{"compound": "HCoO2", "space_group": "Cmc21", "method": "optPBE-vdW", "computed band-gap energy [eV]": 0.26}
{"compound": "Cd5OSe4", "space_group": "I-4m2", "system": "same cell size and shape as Cd5OS4", "method": "TASK", "computed direct gap E_g,dir [eV]": 1.766}